[Cr(HPO₄)(H₂O)₅]+ in aqueous media (octahedral, quartet, ligand bound by 1 phosphoryl O, protonated at phosphoryl O; ligand, in any protonation state: phosphate) was studied in B3LYP-D4/C-PCM with no outer waters, where its oxygen–hydrogen bond length for the most positive hydrogen equals 0.973 angstrom, its zero-point energy equals 404.7 kJ/mol and its ligancy of Cr equals 6. Within B3LYP-D4/C-PCM with no outer waters, aqueous [AlF3(H2O)3] (octahedral, singlet) is found to have an oxygen–hydrogen bond length for the most positive hydrogen of 0.972 angstrom, a zero-point energy of 214.0 kJ/mol and a ligancy of Al of 6. Within B3LYP-D4/C-PCM with no outer waters, aqueous [La(OH)2(H2O)5]⁺ (distorted pentagonal bipyramidal, singlet) is found to have an oxygen–hydrogen bond length for the most positive hydrogen of 0.970 angstrom, a zero-point energy of 363.8 kJ/mol and a ligancy of La of 7. [As(C₂O₄)(OH)] in water (trigonal pyramidal, singlet, ligand bound by 2 carboxyl O; ligand, in any protonation state: oxalate) was studied in B3LYP-D4/C-PCM with no outer waters, where its oxygen–hydrogen bond length for the most positive hydrogen equals 0.975 angstrom, its zero-point energy equals 105.2 kJ/mol and its ligancy of As equals 3. the aqueous species BF₃(OH)⁻ (tetrahedrally coordinated, S = 0 state) was studied in B3LYP-D4/C-PCM with no outer waters, where its oxygen–hydrogen bond length for the most positive hydrogen equals 0.967 angstrom, its zero-point energy equals 65.7 kJ/mol and its ligancy of B equals 4. Within B3LYP-D4/C-PCM with no outer waters, aqueous [La(C2H3O2)(H2O)8]²⁺ (tricapped trigonal prismatic, singlet, ligand bound by 1 carboxyl O; ligand, in any protonation state: acetate) is found to have an oxygen–hydrogen bond length for the most positive hydrogen of 0.970 angstrom, a zero-point energy of 630.3 kJ/mol and a ligancy of La of 9. Within B3LYP-D4/C-PCM with no outer waters, [Ru(NH₃)(OH)(H₂O)₄]+ in aqueous media (oct., spin mult. 1) is found to have an oxygen–hydrogen bond length for the most positive hydrogen of 0.971 angstrom, a zero-point energy of 396.6 kJ/mol and a ligancy of Ru of 6. Within B3LYP-D4/C-PCM with no outer waters, [TiCl₃(H₂O)₃]+ in aqueous media (oct., spin mult. 1) is found to have an oxygen–hydrogen bond length for the most positive hydrogen of 0.974 angstrom, a zero-point energy of 204.9 kJ/mol and a ligancy of Ti of 6. aqueous [Hf(C2H3O2)(OH)5]²⁻ (distorted pentagonal bipyramidal, singlet, ligand bound by 2 carboxyl O; ligand, in any protonation state: acetate) was studied in B3LYP-D4/C-PCM with no outer waters, where its oxygen–hydrogen bond length for the most positive hydrogen equals 0.966 angstrom, its zero-point energy equals 293.4 kJ/mol and its ligancy of Hf equals 7. [Ga(C₄H₂O₄)(H₂O)₄]+ in aqueous media (octahedral, singlet, ligand bound by 2 carboxyl O; ligand, in any protonation state: maleate) was studied in B3LYP-D4/C-PCM with no outer waters, where its oxygen–hydrogen bond length for the most positive hydrogen equals 0.974 angstrom, its zero-point energy equals 424.4 kJ/mol and its ligancy of Ga equals 6. [Si(C₂HO₄)(OH)₃(H₂O)] in water (trigonal bipyramidal, singlet, ligand bound by 1 carboxyl O, protonated at carboxyl O; ligand, in any protonation state: oxalate) was studied in B3LYP-D4/C-PCM with no outer waters, where its oxygen–hydrogen bond length for the most positive hydrogen equals 0.974 angstrom, its zero-point energy equals 283.1 kJ/mol and its ligancy of Si equals 5. [Ru(C₂H₇NO)(H₂O)₄]³⁺ dissolved in water (octahedral, doublet, ligand bound by 1 alcohol OH and 1 amine N, protonated at coordinated alcohol O; ligand, in any protonation state: ethanolamine) was studied in B3LYP-D4/C-PCM with no outer waters, where its oxygen–hydrogen bond length for the most positive hydrogen equals 0.975 angstrom, its zero-point energy equals 545.2 kJ/mol and its ligancy of Ru equals 6.